Calculated properties

- low-density amorphous InGaZnO4 (5.53 g/cm³), Ga atom (neighbours O at 1.80, 1.81 and 1.85 Å; nearest metal In at 2.99 Å; 2.04 Å from the defect) at an O vacancy (charge +1; the missing O was bonded to 3 In and 1 Ga; nearest metals In at 1.8 Å, Ga at 2.0 Å, In at 2.5 Å, In at 2.6 Å and Zn at 3.2 Å): r2SCAN (remark: a learned potential made the glass; this form is never the stable one in HSE06) integrated s spin density within the atom's PAW sphere 0.033 electrons, np↑ − np↓ within the atomic PAW sphere 0.059 electrons, local d spin magnetization in the PAW sphere 0.015 electrons